DFT results

formula  space group  theory  ⟨ε_2^inter⟩ (800–2500 nm)
Ni4TiZn3  Pmma  DFT-r2SCAN  43
C2Ge2TaTi3  P3m1  DFT-r2SCAN  30
Al7Ba2Zn  P-4m2  DFT-r2SCAN  28
Sc2AlSn2  Immm  DFT-r2SCAN  27
B2TiV2  P4/mbm  DFT-r2SCAN  27
GaInNSr2  P2_1/m  r²SCAN+rVV10  7.7
Al4IrLa  Pmma  DFT-r2SCAN  24
Y2Pt3ZnGe4  P-4m2  DFT-r2SCAN  28
Sc6GeSb2Se3  C2/m  DFT-r2SCAN  6.4
Ga3Ir4MgY2  P-4m2  DFT-r2SCAN  30
Ag12In3Sn  P4/mmm  DFT-r2SCAN  28
Pt9Sn2Zr  P4/mmm  DFT-r2SCAN  28
MgHfCuIn  P4mm  DFT-r2SCAN  38
Ag7Al2Au2  C2/m  DFT-r2SCAN  41
RuV3  Immm  DFT-r2SCAN  47
CuHf4Si3  Pmm2  DFT-r2SCAN  26